Computed values

Compound & System & Method & Remark & Minimum Ti–Si bond length [angstrom] & Largest bond length d(Ti–Si) [angstrom] & r(Ti_surf–Cl_ads) [angstrom] \\
\hline
bare (001) surface of C54-TiSi$_2$ & surface Ti atom (bonded to 7 Si, and to Cl of the adsorbate; 0.1 Å above the adsorbate-free surface's top heavy atom) beside reacted AlMeCl2 (inserted into a surface bond), surface coverage 0.64 nm⁻² & r²SCAN+rVV10 & the thin slab distorts; the surface is metastable, as it has a lower form; other products may be lower & 2.56 & 2.85 & 2.49 \\